Calculated properties

crystal  symmetry  case  theory  remark  result
C8 Mo1 Nb1 Zr6  No. 12  P dopant on a C site (site 2 of 4), 1 in 24  r2SCAN-L  doubtful: the cells may differ in a second way, such as a distortion that only some of them made, so their differences needn't come from the stated change  density of states within about 0.4 eV of the Fermi energy 0.214 states/eV per atom
Ca9Bi3N2  P-3m1  neutral N vacancy, 28-atom cell, from the pure elements  r2SCAN+SOC  doubtful: it includes the strain energy of another functional's geometry  E_f 4.2 eV
Co1 Mn1 Ni1 Se3  No. 11  -  r2SCAN+rVV10  doubtful  ΔEf -0.4 eV/atom
Mo2NbVSe8  Pmm2  -  DFT-r2SCAN  -  density of states within about 0.4 eV of the Fermi energy 0.406 states/eV per atom; spin polarization near EF -19.99 %; max. atomic spin moment ms 0.901 μ_B
Hf2 In1 N1  No. 160  (112̄0) face, 6.4 Å film  r2SCAN+SOC  -  computed Eg 0.0 eV
Al6 B1 P7  No. 160  neutral vacancy on the P sublattice (site 6 of 7), 42-atom cell, from the pure elements  DFT-HSE06  doubtful: it includes the strain energy of another functional's geometry  E_f 4.5 eV
Ti6CuTe2  P-62m  (10-10) surface, 18.3 Å film  DFT-HSE06  -  work function φ 3.7 eV
Al1 Ti2 W1  No. 225  -  TM  doubtful: the average over energy may be far from the value at the Fermi level itself, and can even change the other way  density of states within about 0.4 eV of the Fermi energy 0.664 states/eV per atom
Mg4 O8 Si1 Sn1  No. 156  neutral Sn interstitial, 42-atom cell  GAM  -  computed max. energy gap near EF 1.868 eV; computed HOMO-LUMO gap 1.868 eV
Cd1 Pb2 S3  No. 44  (100) face, 10.6 Å film  rev-vdW-DF2  -  CBM depth below vacuum 4.4 eV
Ir6 Mo1 Ta5  No. 6  -  MACE-MPA-0 (machine-learned potential)  -  compression modulus 278 GPa
aluminum antimonide  No. 216  W dopant on an Al site, 1 in 27  HSE06+SOC  -  total spin magnetic moment of the cell 1.053 μ_B; max. atomic spin moment ms 0.784 μ_B; magnitude of the largest atomic orbital magnetic moment 0.091 μ_B
La6Ag5Al  Cmmm  (100) surface, 7.9 Å film  DFT-PBEsol  -  surface energy σ 0.9 J/m2
Li2VF6  P42/mnm  -  WC  -  max. atomic spin moment ms 0.919 μ_B
N1 Ni1 Si1 Sr1  No. 129  -  DFT-PBEsol  -  frequency of the lowest Γ-point optical mode (negative values denote imaginary frequencies) 109.4 cm⁻¹
MnZnCr4S8  I-4m2  -  DFT-PBEsol  -  max. atomic spin moment ms 3.729 μ_B